First-principles data

| Crystal | Symmetry | Functional | Result |
|---|---|---|---|
| MgZrRuRh | P4mm | r²SCAN | elastic constant C11 275 GPa; elastic constant C12 108 GPa; elastic constant C13 89.2 GPa; elastic constant C33 244 GPa; elastic constant C44 57.2 GPa; elastic constant C66 77.1 GPa |
| monoclinic BiNb2O6 | C2/m, #12 | r²SCAN | elastic constant C11 188 GPa; elastic constant C12 101 GPa; elastic constant C13 95.8 GPa; elastic constant C22 267 GPa; elastic constant C23 66.0 GPa; elastic constant C33 170 GPa |
| 2H-AlP | - | r²SCAN | elastic constant C11 164 GPa; elastic constant C12 61.3 GPa; elastic constant C13 43.9 GPa; elastic constant C33 186 GPa; elastic constant C44 41.1 GPa |
| tetragonal Ni4PdPt3 | P4mm, #99 | r²SCAN | elastic constant C11 362 GPa; elastic constant C12 140 GPa; elastic constant C13 187 GPa; elastic constant C33 273 GPa; elastic constant C44 126 GPa; elastic constant C66 80.7 GPa |
| tetragonal NdTeF | P4/nmm, #129 | r²SCAN | elastic constant C11 125 GPa; elastic constant C12 58.4 GPa; elastic constant C13 57.1 GPa; elastic constant C33 93.4 GPa; elastic constant C44 47.2 GPa; elastic constant C66 59.4 GPa |
| hexagonal CaNiCu4 | P-6m2, #187 | r²SCAN | elastic constant C11 166 GPa; elastic constant C12 74.9 GPa; elastic constant C13 81.5 GPa; elastic constant C33 220 GPa; elastic constant C44 54.8 GPa |
| tetragonal Ni3ZnGa2 | P4/mmm, #123 | r²SCAN | elastic constant C11 186 GPa; elastic constant C12 168 GPa; elastic constant C13 166 GPa; elastic constant C33 188 GPa; elastic constant C44 107 GPa; elastic constant C66 107 GPa |
| triclinic HoMoO4Br | P-1, #2 | r²SCAN | elastic constant C44 14.1 GPa; elastic constant C55 29.0 GPa; elastic constant C66 16.7 GPa; elastic constant C14 -4.7 GPa; elastic constant C15 7.3 GPa; elastic constant C16 8.0 GPa |
| cubic Zr6Zn23As | Fm-3m, #225 | r²SCAN | elastic constant C11 165 GPa; elastic constant C12 89.3 GPa; elastic constant C44 74.3 GPa |
| tetragonal Hf2ZrNi4Bi2Sb2 | I-42m, #121 | r²SCAN | elastic constant C11 211 GPa; elastic constant C12 68.6 GPa; elastic constant C13 64.6 GPa; elastic constant C33 200 GPa; elastic constant C44 59.1 GPa; elastic constant C66 65.7 GPa |
| cubic TiMnCoSi | F-43m, #216 | r²SCAN | elastic constant C11 456 GPa; elastic constant C12 131 GPa; elastic constant C44 149 GPa |
| ScNbO4 | C2/m | r²SCAN | elastic constant C44 30.6 GPa; elastic constant C55 37.5 GPa; elastic constant C66 44.7 GPa; elastic constant C15 0.3 GPa; elastic constant C25 -1.7 GPa; elastic constant C35 11.4 GPa |